Q: What does r2SCAN meta-GGA give for B2 CuPd?
A: The 400–700 nm absorption cross section per volume of a sphere in water in the small-particle limit is 19 μm²/μm³ and the 700–1350 nm absorption cross section per volume of a sphere in water in the small-particle limit is 5.6 μm²/μm³.

Q: What does r2SCAN meta-GGA give for orthorhombic B3IrW3 (space group #63)?
A: The W 5d PDOS at EF (states/eV/W atom) is 0.74, the Ir 5d PDOS at EF (states/eV/Ir atom) is 0.63 and the B 2p PDOS at EF (states/eV/B atom) is 0.095.

Q: What does r2SCAN meta-GGA give for Mg3In3Sn2 (space group Pmmm)?
A: The C11 is 55.8 GPa, the C12 is 47.9 GPa, the C13 is 34.7 GPa, the C22 is 58.1 GPa, the C23 is 39.8 GPa and the C33 is 66.0 GPa.

Q: What does r2SCAN meta-GGA give for rhombohedral Ag3Al2F9 (space group #167)?
A: The average Ag Bader charge is 0.84 e, the average Al Bader charge is 2.63 e and the average F Bader charge is -0.86 e.

Q: What does r2SCAN meta-GGA give for orthorhombic La2S5Zr (space group #62)?
A: The modulus of rigidity is 39.6 GPa, the Young's modulus is 102 GPa, the Poisson's coefficient ν is 0.29, the density is 4.95 g/cm3, the bulk modulus B is 75.1 GPa and the universal anisotropy index A^U is 0.60.
Experimentally, it has a density of 5.05 g/cm³.

Q: What does r2SCAN meta-GGA give for orthorhombic Al8Ir2Ti (space group #71)?
A: The maximum ρλ over the transport axes is 46.7 ×10⁻¹⁶ Ω m².

Q: What does r2SCAN+rVV10 give for C8H8Br2CdN2S2 (space group P-1)?
A: The number of electrons in occupied 2p states per C atom is 2.7, the barycentre of the filled part of the C 2p band referenced to the valence band edge Ev is -5.26 eV, the number of electrons in occupied 3p states per S atom is 3.7, the barycentre of the filled part of the S 3p band referenced to the valence band edge Ev is -3.89 eV, the number of electrons in occupied 4p states per Br atom is 5.7 and the barycentre of the filled part of the Br 4p band referenced to the valence band edge Ev is -1.43 eV.

Task: estimate the r2SCAN meta-GGA result for NpAsS (space group P21/m).
Answer: number of electrons in occupied 6d states per Np atom 2.1, number of electrons in occupied 5f states per Np atom 4.2, occupied Np 5f band center relative to the Fermi level -0.77 eV, number of electrons in occupied 4s states per As atom 1.6, occupied As 4s band center relative to the Fermi level -10.92 eV and number of electrons in occupied 4p states per As atom 3.3

Q: What does r2SCAN+rVV10 give for NpAsTe (space group P21/m)?
A: The Np 6d PDOS at EF (states/eV/Np atom) is 0.087, the Np 5f PDOS at EF (states/eV/Np atom) is 0.34, the As 4s PDOS at EF (states/eV/As atom) is 0.015, the As 4p PDOS at EF (states/eV/As atom) is 0.16, the Te 5s PDOS at EF (states/eV/Te atom) is 0.004 and the Te 5p PDOS at EF (states/eV/Te atom) is 0.17.

Task: estimate the r2SCAN meta-GGA result for monoclinic CuNaO4P (space group #14).
Answer: E_f -1.98 eV per atom

Task: estimate the r2SCAN+rVV10 result for orthorhombic Ag2GeMnTe4 (space group #31).
Answer: calculated V(∂Eg^dir/∂V) -1.83 eV, volume scaling exponent of the magnetic moment 0.12 and bulk modulus B 44.2 GPa

Task: estimate the r2SCAN meta-GGA result for tetragonal AgAl7Sr2 (space group #99).
Answer: width of the energy range where the principal components of Re ε differ in sign 0.01 eV and mean interband ε″ (800–2500 nm) 30

Q: What does HSE06 hybrid DFT give for monoclinic Cl6GdIn (space group #5)?
A: The calculated E_gap is 4.90 eV.

Task: estimate the r2SCAN meta-GGA result for orthorhombic NbRu4Ti3 (space group #47).
Answer: absorptive part of the interband relative permittivity at 3 eV 30 and absorptive part of the interband relative permittivity at 5 eV 15

Q: What does r2SCAN meta-GGA give for monoclinic LaO3PdRb (space group #12)?
A: The number of electrons in occupied 4d states per Pd atom is 8.5, the barycentre of the filled part of the Pd 4d band referenced to the valence band edge Ev is -2.54 eV, the number of electrons in occupied 2p states per O atom is 4.9 and the barycentre of the filled part of the O 2p band referenced to the valence band edge Ev is -2.77 eV.

Q: What does r2SCAN meta-GGA give for rhombohedral CuLa2Ni16 (space group #160)?
A: The number of electrons in occupied 5d states per La atom is 2.5, the occupied La 5d band center relative to the Fermi level is -2.93 eV, the number of electrons in occupied 4f states per La atom is 0.2, the occupied La 4f band center relative to the Fermi level is -1.90 eV, the number of electrons in occupied 3d states per Ni atom is 8.8 and the occupied Ni 3d band center relative to the Fermi level is -2.06 eV.